- low-density a-InGaZnO$_4$ (ρ = 4.75 g/cm³), O atom (bonded to 2 In and 1 Ga; 3.94 Å from the defect) at interstitial H (charge -1; as a hydroxyl; nearest metals Zn at 2.5 Å, In at 2.8 Å, Ga at 2.9 Å, In at 2.9 Å and Ga at 3.5 Å): r²SCAN (remark: not checked against measurements; a learned potential made the glass; it may ionize in a larger cell; metals trap two of the electrons, and in HSE06 such forms are almost never as stable as charge +1; includes a lasting rearrangement of the glass; without the cell's charged background, about 0.2 eV higher per unit of positive charge; with the core hole its sign may differ) O 1s binding energy shift without final-state effects, relative to the O average in the defect-free film -0.28 eV, initial-state O 1s core-level shift (CLS) from the same atom's binding energy in the pristine structure -0.23 eV
- rebonded SB-stepped Si(001)-2×1 surface (otherwise bare), reaction H* + H* → H2(g) (recombinative desorption) at the two atoms of the upper terrace's last dimer (Si-H and Ge-H), 4.73 nm² surface cell: r2SCAN+rVV10 (remark: this method missed its lab check on barriers; a structure isn't fully relaxed; the steps were kept buckled, though a level form with spins is lower in some methods) reverse activation barrier measured from the adsorbed final state 0.45 eV